Compound  Symmetry  System  Functional  E(ε) − E(0) [meV/atom]  ⟨σ<sub>∥</sub>⟩ (tension positive) [GPa]
HfZr2TiN4  Pmm2  +2% biaxial strain in the (001) plane, other dimensions held  PET-MAD-S 1.6 (machine-learned potential)  16.91  11.49